DFT results

Formula; Symmetry; Case; Method; Nearest-neighbor Ni-O distance (charge state +3) [angstrom]; Nearest-neighbor Ni-O distance (charge state +2) [angstrom]; Nearest-neighbor Ni-O distance (charge state +1) [angstrom]; Nearest-neighbor Ni-O distance (charge state -2) [angstrom]; Nearest-neighbor Ni-O distance (charge state -4) [angstrom]
HfSiO4; #141; Ni_i; DFT-r2SCAN; 1.83; 1.93; 1.89; 1.97; 2.06